Calculations on a gallium–vacancy defect pair (GaZr–VO) in baddeleyite (ZrO₂) (charge state 0, total spin 1/2, O site with CN = 3 (avg. O–Zr 2.09 Å), point group ≈ C1) with r2SCAN on HSE06 geometries (remark: this charge is never the stable one) yield a N↑ − N↓ summed over all Ga atoms of 0.11 electrons, a N↑ − N↓ summed over all O atoms of 0.34 electrons and a N↑ − N↓ summed over all Zr atoms of 0.55 electrons.

Calculations on a gallium–vacancy defect pair (GaMg–VMg) in MgO in Fm3̄m (+1 charge state, total spin 1, close to C2v) with PBEsol on HSE06 geometries yield a N↑ − N↓ summed over all Ga atoms of 0.00 electrons, a N↑ − N↓ summed over all Mg atoms of -0.02 electrons and a N↑ − N↓ summed over all O atoms of 2.02 electrons.

Calculations on an oxygen–vacancy defect pair (ON–VN) in wurtzite GaN in P6₃mc (q = +1, S = 1/2, approximate Cs symmetry) with HSE yield a N↑ − N↓ summed over all Ga atoms of 0.64 electrons, a N↑ − N↓ summed over all N atoms of 0.28 electrons and a N↑ − N↓ summed over all O atoms of 0.07 electrons.

Calculations on an indium–vacancy defect pair (InGa–VGa) in β-Ga₂O₃ (charge -1, spin 1, on the Ga site with 4 O at a mean 1.84 Å and the Ga site with 6 O at a mean 2.00 Å, about Cs symmetry) with HSE yield a N↑ − N↓ summed over all Ga atoms of -0.03 electrons, a N↑ − N↓ summed over all In atoms of 0.00 electrons and a N↑ − N↓ summed over all O atoms of 2.03 electrons.

With HSE, we obtain for a hafnium-on-gallium substitution (HfGa) in cubic GaP (charge state -1, S = 1, approximately C_3v symmetry) a N↑ − N↓ summed over all Ga atoms of 0.46 electrons, a N↑ − N↓ summed over all Hf atoms of 0.94 electrons and a N↑ − N↓ summed over all P atoms of 0.60 electrons.

Calculations on a lithium–zinc defect pair (LiZn–ZnGa) in InGaZnO₄ in P2/m (row-ordered Ga/Zn, q = +1, S = 3/2, approximately C1 symmetry) with r2SCAN on HSE06 geometries yield a N↑ − N↓ summed over all Ga atoms of -0.04 electrons, a N↑ − N↓ summed over all In atoms of -0.01 electrons, a N↑ − N↓ summed over all Li atoms of -0.01 electrons, a N↑ − N↓ summed over all O atoms of 2.92 electrons and a N↑ − N↓ summed over all Zn atoms of 0.14 electrons.